First-principles data

Al<sub>3</sub>InBAs<sub>5</sub> in R3m, rhombohedral was studied in HSE06 (remark: doubtful: it includes the strain energy of another functional's geometry), where its formation energy from the elements equals -0.30 eV per atom. Within PBEsol, Ta<sub>4</sub>Ru<sub>2</sub>NiAl<sub>9</sub> intermetallic in P4mm, tetragonal is found to have a formation energy from the elements of -0.24 eV per atom.